Computed values

With PET-OMAD-S+D3(BJ) (machine-learned potential), we obtain for AsPSr2Zn (Cmc2_1) a V/N of 24.3 Å3/atom.
Calculations on a (111) film of Mn3Sb (thickness: approx. 9 Å) with rMS-RPBEl yield a magnetic moment per atom of 1.89 μ_B/atom.
Calculations on a neutral C vacancy in rhodochrosite (MnCO3) (R-3c) (40-atom cell) with WC yield a calculated max. energy gap near E_F of 0.766 eV and a calculated E_LUMO − E_HOMO of 0.000 eV.
Calculations on a nitrogen substitutional on sulfur (site 1 of 6) in HfS6TiZr (P3m1) (substituted fraction x = 1/24) with HSE06+D3(BJ) yield a calculated E_LUMO − E_HOMO of 0.000 eV.
With r2SCAN meta-GGA, we obtain for CuGaY2 (110) (P4/mmm) (12.1 Å thick film) a work function of 3.51 eV.
With DFT (PBEsol), we obtain for RhSSb (001) (P2_13) (6.0 Å thick film) a calculated E_g^dir of 0.344 eV.
With WC, we obtain for CuHfSe3Tl (Cmcm) a calculated max. energy gap near E_F of 0.418 eV and a calculated E_LUMO − E_HOMO of 0.418 eV.
With r2SCAN meta-GGA, we obtain for Zr substituting for Ta (next to 3 Ge, 5 Si, 2 Ta and 2 Ti) in Ta2Ti6Si5Ge3 (Pm) (1 in 4) a unit-cell parameter a of 8.767 Å, a b of 3.647 Å, a cell parameter along the c axis of 8.714 Å, an average nearest-neighbor distance at the 12-coordinate dopant site of 2.920 Å and a ΔV_atom/V_atom of 1.136 %.
With r2SCAN meta-GGA, we obtain for the (110) surface of ZrRuFeSn (F-43m) (4.4 Å film) an average DOS within approximately ±0.2 eV of the Fermi level of 0.901 states/eV per atom, a degree of spin polarisation around E_F of -33.32 % and a highest spin moment of any atom of 2.545 μ_B.
Calculations on HgIn2S4 (I4_1/amd) with PBEsol+D3(BJ) yield a calculated max. energy gap near E_F of 0.360 eV and a calculated E_LUMO − E_HOMO of 0.360 eV. In the lab, HgIn2S4 (spinel, Fd-3m) shows a band gap of 2.0 eV.
Calculations on SSc6Se7Y (P1) (closely spaced impurity pair) with DFT (PBEsol) yield an average DOS within approximately ±0.4 eV of the Fermi level of 0.441 states/eV per atom and a pair association energy (negative favors association) of 0.242 eV.
Calculations on BiCa2MnO6 (C2/m) with HSE06 hybrid DFT yield a highest spin moment of any atom of 3.167 μ_B.
With r²SCAN+rVV10, we obtain for the (100) surface of Rh3NiB2 (C2/m) (16.4 Å film) an average DOS within approximately ±0.2 eV of the Fermi level of 0.720 states/eV per atom.
Calculations on F substituting for O in La5Si3O (P63/mcm) (1 in 4) with DFT (PBEsol) yield a substitution energy E_sub of 0.30 eV.
Calculations on an arsenic substitutional on selenium (site 1 of 3) in Hg2S5Se3Zn6 (R3m) (substituted fraction x = 1/9) with HSE06 hybrid DFT (remark: doubtful) yield a cell spin magnetic moment of 0.000 μ_B and a highest spin moment of any atom of 0.063 μ_B.
With optPBE-vdW, we obtain for a bismuth substitutional on tantalum (next to 4 N and 2 O) in γ-NOTa (substituted fraction x = 1/16) (remark: doubtful: it includes the strain energy of another functional's geometry) a substitution energy E_sub of 7.41 eV.
With DFT (PBEsol), we obtain for neutral ruthenium on the sodium site in NaO6RuSr2 (P2_1/c) (periodic cell with 40 atoms) (remark: doubtful: the moment doesn't fit the electron count, so bands are partly filled on this k-mesh) a cell spin magnetic moment of 10.78 μ_B and a highest spin moment of any atom of 1.500 μ_B.
With r2SCAN meta-GGA, we obtain for Al4Ga2N3P3 (Cm) a unit-cell parameter a of 18.14 Å, a b of 3.493 Å and a cell parameter along the c axis of 5.703 Å.
With HSE06 hybrid DFT, we obtain for F5Fr2OV (100) (I4mm) (9.5 Å thick film) a calculated E_g^dir of 4.632 eV.
With r²SCAN+SOC, we obtain for Au9Mg2Zn (P4/mmm) (remark: doubtful) an average DOS within approximately ±0.4 eV of the Fermi level of 0.289 states/eV per atom.
With DFT (PBEsol), we obtain for Co5Ga4Mn (110) (P4/mmm) (6.0 Å thick film) a work function of 4.92 eV.
With r2SCAN meta-GGA, we obtain for ZnZr5 (P4/mmm) a unit-cell parameter a of 3.237 Å and a cell parameter along the c axis of 12.49 Å.
Calculations on Cr2Mg2O7 (110) (C2/m) (14.8 Å thick film) with HSEsol yield a highest spin moment of any atom of 1.602 μ_B.
Calculations on AgSe3SrY (100) (P2_1/m) (8.0 Å thick film) with WC yield a VBM depth below vacuum of 5.42 eV.